Calculated properties

r2SCAN's bands fitted to HSE06's (with spin-orbit coupling) run on monoclinic Ga2SrAs2 in P2/m, monoclinic, temperature: 300, bands: hse06, carriers: electrons, doping: 18 finished: band gap of the bands used, in HSE06 with spin-orbit coupling = 0.83 eV
r2SCAN's bands fitted to HSE06's (with spin-orbit coupling) run on monoclinic Sn2SiTe6 in C2/c, monoclinic finished: band gap of the bands used, in HSE06 with spin-orbit coupling = 0.93 eV
r2SCAN's bands fitted to HSE06's (with spin-orbit coupling) run on monoclinic Cu2SiSe3 in Cc, monoclinic finished: band gap of the bands used, in HSE06 with spin-orbit coupling = 1.38 eV
r2SCAN's bands fitted to HSE06's (with spin-orbit coupling) run on monoclinic SbS2 in C2/m, monoclinic finished: band gap of the bands used, in HSE06 with spin-orbit coupling = 1.69 eV
r2SCAN's bands fitted to HSE06's (with spin-orbit coupling) run on rhombohedral CaGeTe2 in R-3m, rhombohedral, temperature: 300, bands: hse06, carriers: electrons, doping: 19 finished: band gap of the bands used, in HSE06 with spin-orbit coupling = 1.86 eV
r2SCAN's bands fitted to HSE06's (with spin-orbit coupling) run on tetragonal LaRbS4 in P4/nbm, tetragonal finished: band gap of the bands used, in HSE06 with spin-orbit coupling = 2.31 eV
r2SCAN's bands fitted to HSE06's (with spin-orbit coupling) run on tetragonal Cd2GeSiP4 in I-4, tetragonal, temperature: 900, bands: hse06, carriers: holes, doping: 19 finished: band gap of the bands used, in HSE06 with spin-orbit coupling = 2.08 eV
r2SCAN's bands fitted to HSE06's (with spin-orbit coupling) run on tetragonal Ga2BiSe4 in P4/nnc, tetragonal finished: band gap of the bands used, in HSE06 with spin-orbit coupling = 1.95 eV